DFT results

## GaAlCdTe4 [No. 82]
PBEsol results
E_form: -0.36 eV atom⁻¹